| compound | symmetry | system | theory | γ (relative to bulk and molecular H$_{2}$) [J/m²] |
|---|---|---|---|---|
| ordered Si$_{0.5}$Sn$_{0.5}$ (001) surface | Fmmm | 21.9 Å film, hydrogen-capped | SevenNet-0 (machine-learned potential) | 0.893 |
| SnGe$_{2}$ (001) surface | Imma | 12.0 Å film, hydrogen-capped | r2SCAN meta-GGA | 0.636 |